otherwise bare InN(10-10), reaction Al(CH3)2* + H* → AlCH3* + CH4(g) (elimination from an adsorbed fragment; the group's CH3 leaves with the other site's H) at two bonded surface atoms (In-H and N-Al(CH3)2), 1.61 nm² simulation cell by r2SCAN+rVV10 (remark: the surface rearranged as it relaxed) => R(C-H) in the transition-state geometry, new bond 1.51 Å, transition-state interatomic distance of the Al–C bond broken in the reaction 2.14 Å, transition-state interatomic distance of the In–H bond broken in the reaction 1.96 Å, minimum possible magnitude of the imaginary frequency at the saddle point 1188 cm^-1
a-InGaZnO (In:Ga:Zn = 2:1:3), In atom (bonded to 5 O at 2.09 to 2.22 Å), quenched, defect-free, sample ID 6 by r²SCAN (remark: such values missed their lab check, which had only other elements; a learned potential made the glass; the sign means little, as η is near 1) => ¹¹⁵In NQCC (C_Q) 224 MHz, electric-field-gradient (EFG) asymmetry η 0.91
GaF3(01-12) + 1 GaF3 unit, ligand transfer F* + SiCl4 → Cl* + SiFCl3, which hands Cl to the added Ga atom (originally bonded to 6 F), in-plane supercell area: 2.01 nm2 by r2SCAN+rVV10 (remark: not checked against measurements; the product has a lower form) => net reaction energy including product desorption, relative to the separated reactants -0.53 eV
Ge-substituted AlN (P63mc, Al-site dopant fraction 6.25%, dopant concentration 3.0×10²¹ cm⁻³), regularly spaced neutral dopants, constrained to the pristine r2SCAN cell by r²SCAN (remark: not checked against measurements) => average linear lattice strain if the cell were allowed to relax 0.611 %, relative change in lattice parameter c on relaxing the cell 0.943 %, relative change in lattice parameter perpendicular to c at zero stress 0.445 %, doping-induced linear strain coefficient β (ε = βN) 2.03 Å3, calculated change in E_g due only to the lattice strain from the dopants -0.141 eV
cubic Mo3Si in Pm-3n, gallium impurity atoms dissolved, Δμ_i ≤ 0 and vacancy E_f ≥ 0 as the only bounds on the rich limits, no limits from other compounds by PBEsol on r2SCAN geometries (remark: the same calculation in r2SCAN missed its lab check; this route is in doubt) => equilibrium activation energy Q for diffusion via Mo vacancies in the Mo-rich limit, measured from its lowest-energy site 6.64 eV, activation energy for Mo-vacancy-mediated diffusion at equilibrium under Si-rich conditions, referenced to the most stable site 4.18 eV
MgZnO2 (Pmc21) with 3.12% of the O sites occupied by H (1.3×10²¹ cm⁻³), ordered alloy, periodic array of neutral dopants, site beside 2 Mg and 2 Zn, at the undoped r2SCAN lattice, site symmetry m by r²SCAN (remark: not checked against measurements; another form is close in energy, and other methods may prefer it) => free-cell lattice strain along a 0.180 %, fractional change in lattice parameter b upon cell relaxation 0.281 %, relative change in lattice parameter c on relaxing the cell 0.246 %, doping-induced linear strain coefficient β (ε = βN) 1.78 Å3, calculated change in E_g due only to the lattice strain from the dopants -0.024 eV
hydrogen-passivated Si0.5Ge0.5(100)-2×1 surface with a single H bonded to every dimer atom, etch step (*Si)Ge(OH)3 + H2O(g) → *SiH + Ge(OH)4(g) (H2O breaking the last Ge-Si back bond; once the site has reacted with 2 H2O), at the Ge atom initially coordinated to three O at 1.78, 1.79 and 1.80 Å and one Si at 2.39 Å, breaking the 2.39 Å bond, 1.22 nm² supercell by transition-state theory on RPBE//r2SCAN+rVV10 (remark: r2SCAN+rVV10 missed its lab check on barriers; a lower path may exist; one random arrangement of the alloy) => log10 of the forward rate per vacant site (s⁻¹) from the gas at a reactant partial pressure of 1 Torr and 25 °C -25.9, log10 of the forward rate per vacant site (s⁻¹) from the gas at a reactant partial pressure of 1 Torr and 250 °C -14.0, log10 of the forward rate per vacant site (s⁻¹) from the gas at a reactant partial pressure of 1 Torr and 600 °C -7.6
cubic BN, (Be_B + Si_B) complex, charge 0, Cs symmetry, atom: the defect's Si, with 4 N as neighbours by r²SCAN => on-site IFC along the stiffest principal axis (rest of the lattice fixed) 53.6 eV/Å², self-force constant along the middle principal axis with the rest of the lattice frozen 47.8 eV/Å², on-site force constant along the softest direction (all other atoms fixed) 45.4 eV/Å²
α-Al2O3 in R-3c, Ir_i, charge +2, spin 1/2, about Ci symmetry, nucleus: O with 4 Al at 1.90 to 2.15 Å and 1 Ir at 2.03 Å, 2.03 Å from the atom with the most spin, mean of 4 alike by DD-PBE0 on HSE06 geometries => ¹⁷O isotropic hyperfine coupling constant -3.81 MHz, anisotropic ¹⁷O hyperfine coupling constant b (A∥ = a + 2b) -1.57 MHz, ¹⁷O C_Q -3.98 MHz, atomic spin population (Voronoi partitioning) 0.004 electrons
hexagonal TaSi2 in P6222, freestanding 1.2 nm thick membrane with (10-10) surface orientation, made, 17-layer slab, Si-terminated on both sides, outermost Si–Si interlayer spacing 0.66 Å before relaxation by r²SCAN (remark: not checked against measurements) => excess energy with respect to bulk at 0 K with diamond-cubic silicon as the reference for surplus atoms 0.313 eV per atom, 0 K surface excess energy per nominal area with a diamond-cubic silicon reservoir for off-stoichiometric atoms 2.08 J/m2
TiAl in P4/mmm, L10 structure, in compression along [100], other stresses relaxed by RPBE (remark: not checked against measurements) => ideal compressive strength (first maximum of the true stress) 9.74 GPa, engineering compression strain ε_peak corresponding to the peak stress 14 %
monoclinic ZrO2, (Ti_Zr + F_i) complex, charge -2, spin 1/2, about C1 symmetry, nucleus: Zr with 7 O at 2.03 to 2.33 Å, 3.74 Å from the atom with the most spin by HSE (remark: hardly checked against measurements for such a metal; the isotropic part is numerically unsure by about 3 MHz; the isotropic part lacks core polarization) => A(⁹¹Zr) principal value (smallest in magnitude) -3.85 MHz, intermediate-magnitude principal value of the ⁹¹Zr hyperfine tensor -4.14 MHz, ⁹¹Zr principal hyperfine coupling constant of largest magnitude -5.87 MHz
gas-phase dissociative electron attachment e⁻ + AsCl2(OiPr) → AsCl2⁻ + OiPr by PBE0-D3(BJ)//ωB97X-D3(BJ) (remark: not checked against measurements; a ground state's spin is unsure) => 0 K thermochemical threshold energy 1.44 eV
breakup of surface-bound SiBr3 into an adsorbed SiBr2 fragment and one bromine adatom on the scandium/silicon-terminated (010) face of ScSi (c the shortest axis, b the longest) by optB88-vdW//rev-vdW-DF2 (remark: not checked against measurements) => reaction energy for separately adsorbed reactants and products -1.38 eV
interstitial H near the interface of amorphous SiO2 on β-Ga2O3(010), 0.6 Å into the amorphous SiO2 from interface 2, bonded to 1 O at charge +1, bonded to 1 Ga at charge -1 by HSE (remark: one site in one model) => total spin magnetic moment (q = -1) 0.00 μ_B, shortest bond length of the H atom, to Ga, charge state -1 1.535 Å, intrinsic atomic orbital (IAO) partial charge of H in charge state -1 -0.12 e
orthorhombic Mo2C in Pbcn, rhenium diffusion by exchange with a vacancy, on the Mo site, paired with a V_Mo, axes a < c < b by optB86b-vdW on r2SCAN geometries (remark: not checked against measurements) => solute–vacancy binding energy (positive = attractive) 0.22 eV
an extra Ta atom in amorphous Si2N2O, charge +3, mean over cells' lowest sites by r²SCAN (remark: this method missed its lab check; a learned potential made the glass; the guest binds to a flaw of the glass in some cells) => nearest-neighbor distance of Ta 1.91 Å
a-InGaZnO (In:Ga:Zn = 1:1:2), O atom (bonded to 1 Ga and 2 Zn; 2.71 Å from the defect) at an O vacancy with one H 3.1 Å away (charge -1; as H on metal; the missing O was bonded to 1 In, 1 Ga and 2 Zn; the metals nearest to the vacant site are In at 1.7 Å, In at 2.1 Å, Zn at 2.2 Å, Ga at 2.7 Å and Zn at 3.2 Å) by r²SCAN (remark: such values missed their lab check; a learned potential made the glass; metals trap two of the electrons, and in HSE06 such forms are almost never as stable as charge +1; includes a lasting rearrangement of the glass) => oxygen-17 quadrupolar coupling C_Q 5.33 MHz, electric-field-gradient (EFG) asymmetry η 0.41
cubic ordered AlSb0.75As0.25 in P-43m, Ti_i, alloy with an ordered atomic arrangement by DD-RSH-CAM => nearest-neighbor Ti-Al distance (charge state +2) 2.83 Å
ferroelectric orthorhombic HfO2, (N_O + Si_Hf) complex, charge 0, spin 1/2, on the O site with 3 Hf at a mean 2.10 Å, about C1 symmetry, nucleus: Hf with 6 O at 2.11 to 2.29 Å and 1 N at 2.29 Å, 2.29 Å from the atom with the most spin by PBEsol on HSE06 geometries (remark: this charge is never the stable one; the electron may be partly the host's own) => atomic spin population (Voronoi partitioning) -0.006 electrons
ferroelectric SrBi2Ta2O9, Se_O, site 8b, first coordination shell 1 × Ta, average site–Ta distance 1.89 Å by DD-RSH-CAM (remark: an unsure finite-size correction) => (0/6+) thermodynamic transition level above the valence band edge 2.58 eV, (0/6+) thermodynamic transition level below the conduction band edge 1.85 eV
amorphous In-Ga-Zn oxide (In:Ga:Zn = 3:1:2), O atom (bonded to 2 In and 1 Ga; 3.79 Å from the defect) at interstitial H (charge -1; as a hydroxyl; nearest metals Zn at 2.4 Å, Zn at 2.5 Å, Ga at 2.9 Å, Ga at 3.2 Å and In at 3.3 Å) by r²SCAN (remark: not checked against measurements; a learned potential made the glass; it may ionize in a larger cell; metals trap two of the electrons, and in HSE06 such forms are almost never as stable as charge +1; includes a lasting rearrangement of the glass; without the cell's charged background, about 0.2 eV higher per unit of positive charge; with the core hole its sign may differ) => O 1s binding energy shift in the initial-state approximation, relative to the O mean in the pristine film -0.09 eV, defect-induced initial-state shift in the O 1s binding energy of the same atom -0.06 eV
CHCHCHCCH* → CHCHCH* + CHC* on Al-terminated NiAl(100) by optB88-vdW//rev-vdW-DF2 (remark: the same calculation in rev-vdW-DF2 missed its lab check) => barrier height from the adsorbed reactant to the transition state 1.45 eV
additional C atom in a-Ru72B28, over-barrier hopping only, averaged over simulation cells by r2SCAN + harmonic transition-state theory (remark: not checked against measurements; a site's energy may be too low, if the glass itself settled; a most stable site has a host atom moved to another place, and a lower one may have been missed; for H in metallic glasses such barriers are mostly above the measured ones; a learned potential made the glass; may be off by several orders of magnitude) => log10 diffusivity (m²/s, 25 °C) -35.5, log10 diffusivity (m²/s, 100 °C) -29.7, log10 diffusivity (m²/s, 400 °C) -19.4